Calculated properties

| crystal | space group | case | functional | remark | result |
|---|---|---|---|---|---|
| aqueous SiH2(NH2)-NHSiH3 + H3O⁺ reaction (acid hydrolysis of the Si–N bond, cluster model of hydrogen-rich nitride or polysilazane) | - | 3 additional explicit water molecules, 1 M etchant, associative mechanism | r2SCAN-D4/SMD//B3LYP-D4 | this method missed its lab check; the change with temperature is unreliable; probably overstates the barrier, as another protonated group would leave first; rough, as its top isn't a saddle; ωB97M-V's Si-N barriers are far below those from measured etch rates | decadic logarithm of the Eyring–Polanyi rate per bond in s⁻¹ at 80 °C with etchant at 1 mol dm⁻³ 9.2; decadic logarithm of the Eyring–Polanyi rate per bond in s⁻¹ at 160 °C with etchant at 1 mol dm⁻³ 9.9 |
| gas-phase dissociative ionization e⁻ + InMe(NMe2)2 → In(NMe2)2⁺ + CH3 + 2 e⁻ | - | - | r2SCAN-D4//ωB97X-D3(BJ) | not checked against measurements; a ground state's spin is unsure | thermochemical onset at 0 K 8.80 eV |
| ZrO2 in the tetragonal P42/nmc structure with Lu replacing 18.8% of the cations, charge-balanced by vacancies on 4.69% of the O sites | - | no applied stress, one SQS realization with cell contents Zr26Lu6O61 | HSE | not checked against measurements; the tetragonal cell is distorted, and is tetragonal only on average; nearer to cubic than to tetragonal | direction-averaged optical permittivity 4.50 |
| electron-attachment-induced fragmentation of vapor-phase NbBr2 into NbBr⁻ and neutral Br | - | - | CCSD(T)//ωB97X-D3(BJ) | not checked against measurements; a ground state's spin is unsure | thermochemical onset at 0 K 3.26 eV |
| the reaction CH3CH(CH3)CHC(CH3)CH3* → CH3C(CH3)CHC(CH3)CH3* + H* on Ru(10-11) | - | - | harmonic transition-state theory on RPBE//rev-vdW-DF2 | the reactant is unbound in this method, so this means little | log10 of the rate constant of the forward reaction in s⁻¹ at 200 °C 9.4; log10 of the rate constant of the forward reaction in s⁻¹ at 300 °C 10.0; log10 of the rate constant of the forward reaction in s⁻¹ at 400 °C 10.4 |
| diamond cubic Si | Fd-3m | Sc_Si center, spin state with total moment 0 μB for defect charge +1 and 1 μB for defect charge 0, metastable form of the defect at charge 0 | DD-r2SCAN | it has rearranged away from the named sites; such values missed their lab check | E(q = +1, Req of q = 0) − E(q = +1, Req of q = +1) 0.08 eV; S (q = +1, from the q = 0 geometry) 3.2; effective phonon frequency ħΩ for charge state +1 in the +1/0 configuration coordinate diagram 24 meV; E(q = 0, Req of q = +1) − E(q = 0, Req of q = 0) 0.07 eV; S (q = 0, from the q = +1 geometry) 3.1; effective phonon frequency ħΩ for charge state 0 in the +1/0 configuration coordinate diagram 23 meV |
| gas-phase reaction SiI3OH → SiI2O + HI | - | - | ωB97M-V//PBE0-D3(BJ) | this method missed its lab check on main-group barriers; the saddle lies below the separated products | single-step activation enthalpy at 298 K 229.3 kJ mol⁻¹ |
| Cl-covered Mo(110) at a coverage of 1.2 Cl atoms/nm², starting from the clean surface | - | in-plane supercell area: 0.84 nm2 | r2SCAN+rVV10 | this method missed its lab check on level shifts | φ 4.60 eV; work function change upon surface modification -0.06 eV |
| electron-attachment-induced fragmentation of vapor-phase InH2Br into InH2⁻ and neutral Br | - | - | PBE0-D3(BJ)//ωB97X-D3(BJ) | not checked against measurements | thermochemical onset at 0 K 2.34 eV |
| threefold-coordinated Si atom bonded to two N and one O, close to the Si4O5N2/Si(001) interface | - | d = 4.1 Å into a-Si4O5N2 from interface 1, EF − EV(Si) = 0, H2-molecule chemical potential | r²SCAN | one site in one model; not checked against measurements | E_form(q = +1) with respect to the H-passivated site 1.09 eV; E_form(q = 0) with respect to the H-passivated site 0.63 eV; E_form(q = -1) with respect to the H-passivated site 1.69 eV |
| gas-phase dissociation SnH2(OMe2)⁻ (in loosely held pieces) → SnH(OMe2) + H⁻ | - | - | ωB97M-V//ωB97X-D3(BJ) | not checked against measurements | 0 K dissociation energy 2.72 eV |
| aqueous [In(C2O4)2(H2O)2]⁻ | - | distorted octahedral, singlet, ligand bound by 4 carboxyl O; ligand, in any protonation state: oxalate | B3LYP-D4/C-PCM with no outer waters | - | O–H bond length for the most positively charged H 0.973 Å; zero-point energy 266.1 kJ mol⁻¹; ligancy of In 6 |